Calculated properties

substitutional Al on an Zn site near the amorphous Al$_{2}$O$_{3}$/amorphous InGaZn$_{4}$O$_{7}$ interface, z = 6.7 Å into amorphous InGaZn$_{4}$O$_{7}$, with z = 0 at interface 1
functional: HISS
remark: one site in one model; shallow levels aren't counted
stable charge state across the a-InGaZn$_{4}$O$_{7}$ band gap: 1 e

Al on Zn's site with added H near the interface of amorphous HfO2 on amorphous InGaZn4O7, 2.3 Å into the amorphous InGaZn4O7 from interface 1
functional: HISS
remark: one site in one model; shallow levels aren't counted
stable charge state across the a-InGaZn$_{4}$O$_{7}$ band gap: 2 e